the Ti-Ni-Ga compound Ti$_{3}$Ni$_{2}$Ga$_{3}$ (space group P$\bar{6}$2m, no. 189) (on the lattice of Ti3Ru2Ga3) was studied in r²SCAN, where its density of states within about 0.2 eV of the Fermi level equals 0.846 states/eV per atom.

Within rev-vdW-DF2, Hf2VS4Se2 (space group P3m1) (on the lattice of Mo2VS4Se2) is found to have a density of states within about 0.2 eV of the Fermi level of 0.290 states/eV per atom, a spin polarisation near the Fermi level of 15.12 % and a largest spin moment on one atom of 0.712 μB.

Within TPSS, the Ni-In compound NiIn$_{4}$ (space group Im$\bar{3}$m, no. 229) (remark: doubtful) is found to have a density of states within about 0.2 eV of the Fermi level of 0.545 states/eV per atom.

tetragonal dichromium boride (+2% biaxial strain in the (001) plane) was studied in DFT-LDA, where its density of states within about 0.2 eV of the Fermi level equals 0.979 states/eV per atom.